Computed values

1. ScGaN₂ (R-3m), (11-20) face, thickness t = 7.7 Å: PET-OMAD-S (machine-learned potential) surface energy 2.31 J/m²
2. K₂PdCl₆ (Fm-3m), (111) face, thickness t = 23.0 Å: PET-OMat-S+D3(BJ) (machine-learned potential) surface energy 0.18 J/m²
3. TaNbN₂ (Pmc2₁), (010) face, thickness t = 5.7 Å: PBE surface energy 1.62 J/m²
4. CdHgSe₂ (P3m1), (11-20) face, thickness t = 6.5 Å: PBEsol surface energy 0.25 J/m²